Simulation summary

crystal & symmetry & system & theory & remark & ionization potential [eV] \\
\hline
WSTe & No. 160 & 2D sheet, 2 monolayers & PBE & doubtful & 5.72 \\
zinc blende BN(110) surface & - & d_slab = 6.4 Å & LDA & - & 6.86 \\
sinoite (Si₂N₂O) & - & (010) face, d_slab = 11.0 Å & HSE06@PBE & - & 7.54 \\
NaKTe(001) surface & No. 62 & d_slab = 9.2 Å & PBEsol & - & 3.49 \\
MgCaSi(001) surface & No. 62 & d_slab = 4.1 Å & LDA & - & 2.85 \\
Mo2Se3Te & - & sheet & LAK & - & 5.28 \\
CuIrRb₃CsC₄(11-20) surface & No. 156 & d_slab = 5.5 Å & PBEsol & - & 1.17 \\
SnPbSe₂(100) surface & No. 129 & d_slab = 4.3 Å & PBEsol & - & 4.70 \\